DFT results

r²SCAN+rVV10 predicts that antipolar orthorhombic (Pbca) HfO₂ with Ta on 12.5% of the cation sites and charge-compensating vacancies on 3.12% of the cation sites (fully relaxed, single Hf₂₇Ta₄O₆₄ SQS) has a Q_Bader(Ta), mean of 3.02 e, a Q_Bader(Hf), mean of 2.73 e and a Q_Bader(O), mean of -1.34 e.
r²SCAN+rVV10 predicts that Ta/N co-doped o-HfO₂ (nonpolar Pbcn, Ta on 6.25% of cation sites, N on 3.12% of anion sites) (fully relaxed, single Hf₃₀Ta₂O₆₂N₂ SQS) has a Q_Bader(Ta), mean of 2.92 e, a Q_Bader(Hf), mean of 2.74 e, a Q_Bader(O), mean of -1.37 e and a Q_Bader(N), mean of -1.63 e.
r²SCAN+rVV10 gives the antipolar Pbca phase of HfO₂ with 3.12% cation-site Ta and 1.56% anion-site N substitution (fully relaxed, single Hf₃₁TaO₆₃N SQS) a Q_Bader(Ta), mean of 2.96 e, a Q_Bader(Hf), mean of 2.73 e, a Q_Bader(N), mean of -1.66 e and a Q_Bader(O), mean of -1.36 e.
DFT-r2SCAN predicts that Ta₂N [P-31m] has a mean net Bader charge per Ta atom of 0.93 e and a mean net Bader charge per N atom of -1.86 e.
r²SCAN+rVV10 gives polar orthorhombic (Pca21) HfO₂ with Mg on 6.25% of the cation sites and Ta on 12.5% of the cation sites (fully relaxed, single Hf₂₆Ta₄Mg₂O₆₄ SQS) a Q_Bader(Ta), mean of 3.03 e, a Q_Bader(Hf), mean of 2.73 e, a Q_Bader(Mg), mean of 1.78 e and a Q_Bader(O), mean of -1.35 e.